DFT results

With r2SCAN meta-GGA, we obtain for YNi3Ga2 in P6/mmm a mean on site force constant (Y) of 93 N/m, a mean on site force constant (Ni) of 131 N/m and a mean on site force constant (Ga) of 137 N/m. Calculations on Ba3Sr9Al4O16F4 in P422 with r2SCAN meta-GGA yield a mean on site force constant (Ba) of 106 N/m, a mean on site force constant (Sr) of 131 N/m, a mean on site force constant (Al) of 446 N/m, a mean on site force constant (O) of 173 N/m and a mean on site force constant (F) of 76 N/m.